Computed values

Compound & Symmetry & Case & Theory & Remark & Result \\
\hline
beta-Si$_{3}$N$_{4}$ & - & nearest-neighbor V$_\text{Si}$–P$_\text{Si}$ pair, charge -3, Cs symmetry, local vibrational mode: the highest of 3 found about its light atoms, mainly a stretch of N-P & r2SCAN meta-GGA & further local modes may be missing & harmonic ¹⁴N → ¹⁵N isotope shift for an N atom 1.50 Å from the defect P atom -38.1 1/cm \\
N-adatom 2×2 surface of InN(0001), covered with H & - & reaction In(CH3)3(g) + H* → In(CH3)2* + CH4(g) (exchange with a surface group; the molecule's C atom bonds to the surface group's H atom, and the rest of the molecule stays on the surface) at a surface N adatom, 1.30 nm² slab cell & r²SCAN+rVV10 & - & Bader partial charge of the reacting nitrogen atom at the transition state -1.48 e; Bader partial charge of the reacting hydrogen atom at the transition state 0.35 e; Bader partial charge of the reacting indium atom at the transition state 1.34 e; Bader partial charge of the reacting carbon atom at the transition state -0.40 e \\
amorphous indium-gallium oxide (1:2 In:Ga) & - & In atom (neighbours O at 2.08, 2.09, 2.21, 2.27, 2.27 and 2.41 Å; nearest metal Ga at 3.09 Å; 4.67 Å from the defect) at an O vacancy (charge +1; the missing O was bonded to 1 In and 2 Ga; nearest metals In at 2.1 Å, Ga at 2.3 Å, Ga at 2.4 Å, In at 3.1 Å and Ga at 3.5 Å) & r2SCAN meta-GGA & not checked against measurements; a learned potential made the glass; this method's Ga and In couplings were 30 to 70% too small in two measured radicals; the isotropic part lacks core polarization; this form is never the stable one in HSE06 & a$_{iso}$(¹¹⁵In) 83.6 MHz; principal value of A(¹¹⁵In) with the smallest magnitude 82.2 MHz; second-strongest principal hyperfine coupling to the indium-115 nucleus 82.8 MHz; principal value of A(¹¹⁵In) with the largest magnitude 85.6 MHz \\
GaSb & - & Fe$_\text{Ga}$ defect, using elemental reference phases for the atomic chemical potentials & r²SCAN+rVV10 with HSE06 band edges & an unsure finite-size correction; not checked against measurements & formation energy for E$_{F}$ in the middle of the band gap 1.59 eV; most stable charge state with the Fermi level at midgap -1 e \\
HfO$_{2}$/SiO$_{2}$/(001) Si heterostructure & - & O atom (bonded to 2 Si at 1.61 to 1.70 Å with an angle of 160°; 1.7 Å from the defect's centre; at the Si/SiO2 interface at the channel's lower face) at a Si dangling bond (backed by two Si and one O) (charge -1; 0.1 Å into the Si from the Si/SiO2 interface at the channel's lower face) in a stack & r²SCAN ΔSCF on HSE06 geometries & atoms' shifts narrowly missed their lab check; one small model of the interface & XPS binding-energy shift of O 1s from the same atom's defect-free value -1.04 eV \\
reduced-density amorphous InGaZnO$_{4}$ (ρ = 5.53 g cm⁻³) & - & O atom (of a hydroxyl; neighbours Zn at 1.98 Å (which has 4 O), In at 2.15 Å (5 O), In at 2.49 Å (6 O); H at 1.020 Å; 1.02 Å from the defect) at interstitial H (charge +1; as a hydroxyl; nearest metals Zn at 2.3 Å, Ga at 2.5 Å, In at 2.6 Å, Zn at 2.8 Å and In at 2.9 Å) & LAK ΔSCF on r²SCAN geometries & a learned potential made the glass; without the cell's charged background, about 0.2 eV higher per unit of positive charge & O 1s binding energy relative to the average for oxygen in the defect-free film 1.39 eV \\
Sn(NMe2)4 adsorbed on a free monolayer of MoS2 & - & coverage 0.72 per nm², intact & rev-vdW-DF2//r²SCAN+rVV10 & not checked against measurements & E$_{ads}$ (negative for stable adsorption) -0.72 eV \\
Mo(110) with a terrace F coverage of 0.9 nm⁻² & - & etch step *MoO2 + *F → MoO2F(g) (the Mo is an adatom, and takes F from the terrace), lateral cell area of 1.12 nm² & r²SCAN+rVV10 & not checked against measurements & ΔE to the adsorbed final state, prior to desorption 0.42 eV; energy change to the adsorbed product in its lowest-energy binding mode found -0.04 eV \\
sinoite (Si$_{2}$N$_{2}$O) & - & Cu$_\text{Si}$ defect, charge -2, spin 1/2, about C1 symmetry, nucleus: Cu with 1 O at 1.85 Å and 3 N at 1.89 to 2.02 Å, part of the defect and with the most spin & HSE06 hybrid DFT & transition-metal guests' couplings missed their lab check; the orbital term is left out, and may be large & ⁶³Cu anisotropic HFCC T with A∥ = A$_{iso}$ + 2T 241 MHz \\
one gallium atom on an unsupported, defect-free monolayer of GaSe & - & adsorption site, 64-atom periodic sheet & HSE06+rVV10 on r²SCAN+rVV10 geometries & - & HOMO level, with the atom-side vacuum level as zero -3.82 eV; LUMO energy relative to the vacuum level on the atom's side -3.29 eV \\
interstitially incorporated Cu in amorphous Zr$_{2}$Al$_{2}$O$_{7}$ & - & charge state +1, E$_{F}$ at midgap, averaged over the lowest-energy site of each cell & PBEsol on r²SCAN geometries & not checked against measurements; a learned potential made the glass; the glass settled further in some cells & E$_{sol}$ vs. bulk Cu 1.06 eV; solution energy with a gas-phase Cu atom as reference -3.01 eV \\
HfZrO4 & Pc & interstitial H, net spin 0 μB at charge +1 and 1 μB at charge 0 & HISS & one charge is never the lowest (negative U); from an extrapolated curve; such values missed their lab check & Franck–Condon relaxation energy in charge state 0 after a vertical transition from charge state +1 1.01 eV; Huang–Rhys factor in charge state 0, starting from the geometry of charge state +1 19 \\
MgO & - & P$_\text{O}$ defect, charge +2, spin 1/2, about C2 symmetry, nucleus: O with 6 Mg at 2.08 to 2.14 Å, 3.22 Å from the atom with the most spin, mean of 2 alike & PBEsol on HSE06 geometries & this charge is never the stable one & ¹⁷O isotropic hyperfine coupling constant -4.65 MHz; anisotropic part b of the ¹⁷O hyperfine interaction (A∥ = a$_{iso}$ + 2b) -3.67 MHz; ¹⁷O quadrupolar coupling constant C$_{Q}$ 0.63 MHz; net spin within the atom's Voronoi cell 0.023 electrons \\
tetragonal BaPdSi$_{3}$ & I4mm & r2SCAN-optimized geometry & PBEsol + Boltzmann transport with a constant mean free path & the same calculation in r2SCAN missed its lab check & Hall carrier density at 295 K from the absolute value of the average Hall coefficient 11.2 ×10²² cm⁻³; 295 K Hall mobility per nm of MFP 0.362 cm²/(V s) \\
gas-phase dissociative ionization e⁻ + GeMe3(OtBu) → GeMe3⁺ + OtBu + 2 e⁻ & - & - & ωB97M-V//ωB97X-D3(BJ) & not checked against measurements & thermochemical threshold at 0 K 10.25 eV \\
bare Ru(0001) & - & dicarbonyl(cyclopentadienyl)(ethyl)ruthenium adsorbed on a full inhibitor layer of acetic acid (bound by AcOH → C2H3O2* + ½ H2; 7.6 per nm²), less one molecule per cell,, 1.57 nm² cell & optB88-vdW//r²SCAN+rVV10 & not checked against measurements & molecular E$_{ads}$, negative for exothermic adsorption -0.64 eV \\